Simulation summary

Crystal & Space group & Theory & Result \\
\hline
tetragonal NiIr$_3$ & P4/mmm, No. 123 & r²SCAN & worst-axis ρ$_{0λ}$ 5.91 ×10⁻¹⁶ Ω m²; degree of spin polarization of the current -13 % \\
SrSb2F12 & P-1 & r²SCAN+rVV10 shifted to the HSE06 gap & zero-frequency electronic refractive index 1.49; optical dielectric constant 2.22; real part of the complex refractive index at 589 nm 1.50; long-wavelength refractive-index anisotropy 0.017; birefringence at a wavelength of 589 nm 0.018; Abbe coefficient 87 \\